Calculated properties

GeC (P63/mmc), sheet, 2 layers / rev-vdW-DF2 / calculated band gap: 1.12 eV